Calculated properties

hybrid DFT (HSE06) gives Ge_In (site 1 of 2) in yttrium scandium indium nitride (Y3Sc3In2N8) (space group Pm) (1/4 substitution) (remark: doubtful: it includes the strain energy of another functional's geometry) a substitution energy of 1.25 eV.
r2SCAN+SOC predicts that Te_S in La8P3NS3 (space group R-3m) (1/6 substitution) has a density of states within about 0.4 eV of the Fermi level of 0.604 states/eV per atom.
TASK gives Nd_La in rhombohedral perovskite lanthanum gallate (1/6 substitution) a net spin moment of the cell of 3 μB and a largest spin moment on one atom of 2.888 μB.
DFT (r2SCAN) predicts that Mo substituting for W in Co2WSi3 (space group P-4m2) (1 in 4) has a substitution energy of -0.27 eV.
DFT (r2SCAN) gives intermetallic CoPtPdCu (space group P4mm) a lattice constant a of 2.720 Å and a lattice constant c of 7.186 Å.
DFT (r2SCAN) predicts that lanthanum scandium platinum silicide (La2ScPt3Si4) (space group P-4m2) has a lattice constant a of 4.263 Å and a lattice constant c of 10.58 Å.
DFT (r2SCAN) gives BaSr3Au4Sn4 (space group C2/m) a calculated band gap of 0.00 eV.
hybrid DFT (HSE06) predicts that lanthanum aluminum gallium oxide (La4Al3GaO12) (space group P-1) has an electron effective mass of 0.67 electron masses.
DFT (r2SCAN) gives the (100) surface plane of ruthenium tungsten oxide (RuWO5) (space group Pmma) (7.7 Å thick) a density of states within about 0.2 eV of the Fermi level of 0.379 states/eV per atom.
hybrid DFT (HSE06) gives H_i^{×} in barium cobalt tantalum oxide (BaCoTaO5) (space group C2/c) (32-site supercell) a calculated widest gap near the Fermi level of 2.276 eV, a calculated gap between filled and empty levels of 2.276 eV, a net spin moment of the cell of 15 μB and a largest spin moment on one atom of 2.999 μB.
DFT (r2SCAN) gives SrPb2C3O9 (space group C2) an electron effective mass of 1.15 electron masses.
DFT (r2SCAN) predicts that the (110) intermetallic Fe2CoAl surface (space group F-43m) (4.0 Å thick) has a magnetic moment of 1.73 μB per atom.
rMS-RPBEl gives yttrium scandium aluminum oxide (YScAl2O6) (space group Pmn21) (remark: doubtful: it includes the strain energy of another functional's geometry) an energy of mixing from ScAlO3 and YAlO3 in the Pnma structure of 11.63 meV/atom.
hybrid DFT (HSE06) gives the (100) intermetallic NiAg2Al4 surface (space group I4mm) (7.1 Å thick) a calculated band gap of 0.00 eV.
TASK gives K3InF4 (space group R3m) a hole mass (harmonic mean over directions) of 1.126 m_e.
BLYP predicts that Hf2Ga2Al (space group Fdd2) (remark: doubtful: it includes the strain energy of another functional's geometry) has a formation energy of -0.36 eV per atom.
hybrid DFT (HSE06) predicts that a 2D form of germanium telluride (space group R-3m) (3L) has a calculated smallest direct gap of 0.521 eV.
DFT (r2SCAN) predicts that the (100) surface plane of lanthanum copper iridium germanide (LaCuIrGe2) (space group I-4m2) (8.3 Å thick) has a work function of 3.64 eV.
r2SCAN+rVV10 predicts that P_S in K2Li2SSe (space group P4mm) (1/4 substitution) has a net spin moment of the cell of 1 μB and a largest spin moment on one atom of 0.504 μB.
TASK gives a sheet of MoTlOI4 (space group C2) (3 layers) (remark: not the ground state) a magnetic moment of 0.14 μB per atom.
optB88-vdW gives the (10-10) intermetallic Zr6RuIn surface (space group R-3) (9.3 Å thick) (remark: doubtful: it includes the strain energy of another functional's geometry) a surface energy of 1.84 J/m².
r2SCAN+SOC gives Cd_Ir in pyrite iridium oxide (doped with 12.5% cadmium) a density of states within about 0.4 eV of the Fermi level of 0.551 states/eV per atom.
DFT (LDA) gives Ti3GaC (space group P4/mbm) a density of states within about 0.2 eV of the Fermi level of 0.634 states/eV per atom.
vdW-DF-C09 predicts that intermetallic HfTiMoNi (space group P4mm) (remark: without LO-TO splitting) has a highest zone-center phonon of 278 cm⁻¹.